First-principles data

Formula, Case, Method, Remark, Quadrupole coupling eQVzz/h of ⁷⁵As [MHz], Net spin on the atom (in its Voronoi cell) [electrons]
ZB AsGa, "(S_As–Ga_As) defect complex, charge +1, spin 1, about Cs symmetry, nucleus: As with 4 Ga at 2.45 to 2.47 Å, 4.01 Å from the atom with the most spin, mean of 2 alike", DD-PBE0 on HSE06 geometries, the ground state is unsure, 16.7, 0.063